DFT results

| crystal | symmetry | method | result |
|---|---|---|---|
| Mg5IrPd4 | P4/mmm, tetragonal | r2SCAN meta-GGA | average Bader volume of Mg 5.3 Å^3; average Bader volume of Ir 26.8 Å^3; average Bader volume of Pd 25.3 Å^3 |
| C18H16AuCl2N2P | P-1 | r2SCAN+rVV10 | average Bader volume of N 14.4 Å^3; average Bader volume of H 6.1 Å^3; average Bader volume of Au 31.6 Å^3; average Bader volume of C 11.1 Å^3; average Bader volume of P 9.6 Å^3; average Bader volume of Cl 32.3 Å^3 |
| HfTaZn4 | F-43m, cubic | r2SCAN meta-GGA | average Bader volume of Hf 15.2 Å^3; average Bader volume of Ta 19.1 Å^3; average Bader volume of Zn 14.4 Å^3 |
| Ti3Rh4Cu | P4/mmm | r2SCAN meta-GGA | average Bader volume of Ti 9.1 Å^3; average Bader volume of Rh 18.5 Å^3; average Bader volume of Cu 11.8 Å^3 |
| Cu5GaGe | Cmcm, orthorhombic | r2SCAN meta-GGA | average Bader volume of Cu 12.4 Å^3; average Bader volume of Ga 13.6 Å^3; average Bader volume of Ge 16.2 Å^3 |
| Ba2ZnSe3 | Pnma, orthorhombic | r2SCAN+rVV10 | average Bader volume of Ba 27.3 Å^3; average Bader volume of Zn 14.7 Å^3; average Bader volume of Se 35.9 Å^3 |
| rubidium aluminum molybdate (RbAlMo2O8) | P-3m1, trigonal | r2SCAN meta-GGA | average Bader volume of Rb 25.3 Å^3; average Bader volume of Al 3.2 Å^3; average Bader volume of Mo 11.5 Å^3; average Bader volume of O 17.6 Å^3 |
| CrP4O11 | P21/c, monoclinic | r2SCAN+U | average Bader volume of Cr 10.6 Å^3; average Bader volume of P 3.0 Å^3; average Bader volume of O 16.7 Å^3 |